{"compound": "Ca8Mg2In", "space_group": "Imm2", "system": "(100) surface, 8.2 Å film", "method": "PET-MAD-S 1.6 (machine-learned potential)", "surface formation energy [J m-2]": 0.6}
{"compound": "YScCS(11-20)", "space_group": "R3m", "system": "3.6-Å-thick slab", "method": "HSE", "remark": "doubtful: it includes the strain energy of another functional's geometry", "surface formation energy [J m-2]": 1.3}
{"compound": "Au3SnBi3(10-11)", "space_group": "R-3", "system": "13.6-Å-thick slab", "method": "MACE-MPA-0 (machine-learned potential)", "surface formation energy [J m-2]": 0.2}
{"compound": "SrMg2O3(100)", "space_group": "Immm", "system": "10.0-Å-thick slab", "method": "HISS+SOC", "remark": "doubtful: it includes the strain energy of another functional's geometry", "surface formation energy [J m-2]": 1.5}
{"compound": "TaMoFe4(10-10)", "space_group": "P-3m1", "system": "8.1-Å-thick slab", "method": "PET-OMat-S (machine-learned potential)", "surface formation energy [J m-2]": 2.8}
{"compound": "Ta3Ni4(100)", "space_group": "I4/mmm", "system": "4.7-Å-thick slab", "method": "r2SCAN+rVV10", "remark": "doubtful: it includes the strain energy of another functional's geometry", "surface formation energy [J m-2]": 3.5}
{"compound": "TiVMoCo(110)", "space_group": "F-43m", "system": "8.4-Å-thick slab", "method": "GGA-PBEsol", "surface formation energy [J m-2]": 2.8}
{"compound": "Sc6GeTe5(100)", "space_group": "C2/m", "system": "10.0-Å-thick slab", "method": "SOGGA", "remark": "doubtful: it includes the strain energy of another functional's geometry", "surface formation energy [J m-2]": 1.0}
{"compound": "Ni3Sb(100)", "space_group": "I4/mmm", "system": "7.3-Å-thick slab", "method": "GGA-PBEsol", "surface formation energy [J m-2]": 2.0}
{"compound": "Ca3Ir2B(100)", "space_group": "C2/c", "system": "9.0-Å-thick slab", "method": "GGA-PBEsol", "surface formation energy [J m-2]": 1.2}
{"compound": "SnGeO4(001)", "space_group": "Pmmm", "system": "9.8-Å-thick slab", "method": "GGA-PBEsol", "surface formation energy [J m-2]": 1.1}
{"compound": "MgPb4Se5(110)", "space_group": "C2/m", "system": "12.0-Å-thick slab", "method": "GGA-PBEsol", "surface formation energy [J m-2]": 0.5}
{"compound": "SrCoSi(100)", "space_group": "P4/nmm", "system": "7.7-Å-thick slab", "method": "DFT-LDA", "remark": "doubtful: it includes the strain energy of another functional's geometry", "surface formation energy [J m-2]": 1.2}
{"compound": "Ti2NbCo", "space_group": "P4/mmm", "system": "(110) surface, 6.4 Å film", "method": "r²SCAN", "surface formation energy [J m-2]": 2.1}
{"compound": "LuCu2Si2(100)", "space_group": "I4/mmm", "system": "7.7-Å-thick slab", "method": "SevenNet-l3i5 (machine-learned potential)", "surface formation energy [J m-2]": 1.5}
{"compound": "IrSbP", "space_group": "P21/c", "system": "(001) surface, 5.8 Å film", "method": "PET-OMat-S (machine-learned potential)", "surface formation energy [J m-2]": 1.1}
{"compound": "RbCaSb(100)", "space_group": "P4/nmm", "system": "10.7-Å-thick slab", "method": "DFT-LDA", "remark": "doubtful: it includes the strain energy of another functional's geometry", "surface formation energy [J m-2]": 0.5}
{"compound": "FeNi5Ga2(100)", "space_group": "I4/mmm", "system": "7.3-Å-thick slab", "method": "r²SCAN", "surface formation energy [J m-2]": 1.9}
{"compound": "HgSbTeI(010)", "space_group": "Cm", "system": "4.2-Å-thick slab", "method": "GGA-PBEsol", "surface formation energy [J m-2]": 0.2}
{"compound": "TaMoSi", "space_group": "Ima2", "system": "(010) surface, 12.0 Å film", "method": "BEEF-vdW", "remark": "doubtful: it includes the strain energy of another functional's geometry", "surface formation energy [J m-2]": 3.1}
{"compound": "ScAgTe2(11-20)", "space_group": "R3m", "system": "8.4-Å-thick slab", "method": "PET-OMAD-S+D3(BJ) (machine-learned potential)", "surface formation energy [J m-2]": 0.7}
{"compound": "Au2Zn3", "space_group": "Fdd2", "system": "(010) surface, 13.2 Å film", "method": "GGA-PBEsol", "surface formation energy [J m-2]": 1.1}
{"compound": "HfIr8", "space_group": "I4/mmm", "system": "(100) surface, 8.2 Å film", "method": "r²SCAN", "surface formation energy [J m-2]": 3.1}
{"compound": "Sr2HgGe(110)", "space_group": "Fm-3m", "system": "8.2-Å-thick slab", "method": "PET-OMAD-S (machine-learned potential)", "surface formation energy [J m-2]": 0.5}